{"compound": "LiSbO2", "space_group": "C2/c, monoclinic", "method": "r²SCAN", "ε_∞": 4.80, "lowest optical phonon frequency ω_opt(Γ) [cm^-1]": 69, "maximum phonon frequency ω_max at Γ (with NAC) [cm^-1]": 699, "wavenumber of the lowest infrared-active vibration [cm^-1]": 69, "static birefringence Δn(0)": 4.86}
{"compound": "HfRaS3", "space_group": "Pnma, orthorhombic", "method": "r²SCAN", "ε_∞": 6.22}
{"compound": "NaHoTi2O6", "space_group": "Pm", "method": "r²SCAN", "ε_∞": 5.47, "lowest optical phonon frequency ω_opt(Γ) [cm^-1]": 103, "maximum phonon frequency ω_max at Γ (with NAC) [cm^-1]": 816, "mean wavenumber of the polar vibrational modes [cm^-1]": 142}
{"compound": "BaOHF", "space_group": "Pmn21, orthorhombic", "method": "r²SCAN", "ε_∞": 2.39, "lowest optical phonon frequency ω_opt(Γ) [cm^-1]": 53, "maximum phonon frequency ω_max at Γ (with NAC) [cm^-1]": 3651, "mean wavenumber of the polar vibrational modes [cm^-1]": 91}
{"compound": "Sb2Se2S", "space_group": "R-3m, rhombohedral", "method": "r²SCAN", "ε_∞": 17.54, "lowest optical phonon frequency ω_opt(Γ) [cm^-1]": 45, "maximum phonon frequency ω_max at Γ (with NAC) [cm^-1]": 244, "mean wavenumber of the polar vibrational modes [cm^-1]": 70}
{"compound": "CuAsP", "space_group": "P21/c, monoclinic", "method": "r²SCAN", "ε_∞": 17.09, "lowest optical phonon frequency ω_opt(Γ) [cm^-1]": 78, "maximum phonon frequency ω_max at Γ (with NAC) [cm^-1]": 373}
{"compound": "CaBa2Br6", "space_group": "P-62m, hexagonal", "method": "r²SCAN", "ε_∞": 3.60, "frequency of the lowest-lying optical mode [cm^-1]": 60, "phonon ω_max [cm^-1]": 191}
{"compound": "SnBe2F6", "space_group": "C2, monoclinic", "method": "r²SCAN", "ε_∞": 2.32}
{"compound": "LuSeCl", "space_group": "Pmmn", "method": "r²SCAN", "ε_∞": 4.58}
{"compound": "AlLi2Cl5", "space_group": "P-1, triclinic", "method": "r²SCAN", "ε_∞": 2.70}
{"compound": "Lu2CsF7", "space_group": "Cmmm, orthorhombic", "method": "r²SCAN", "ε_∞": 2.25, "lowest optical phonon frequency ω_opt(Γ) [cm^-1]": 52, "maximum phonon frequency ω_max at Γ (with NAC) [cm^-1]": 517}
{"compound": "Cs3AsO4", "space_group": "R3m, rhombohedral", "method": "r²SCAN", "ε_∞": 2.77, "lowest optical phonon frequency ω_opt(Γ) [cm^-1]": -25, "maximum phonon frequency ω_max at Γ (with NAC) [cm^-1]": 829}